(0001) rhombohedral Li₁₆Ta₂ON₈ surface (space group R3̄), top layer 3 Li, then 3 N / DFT-r2SCAN / Li surface-atom displacement along the outward normal, referenced to the slab center -0.07 Å
(2 1 0) cubic Sr₂NF surface (space group Fd3̄m), top layer Sr, then Sr₂N₂F₂ / DFT-r2SCAN / Sr surface-atom displacement along the outward normal, referenced to the slab center -0.07 Å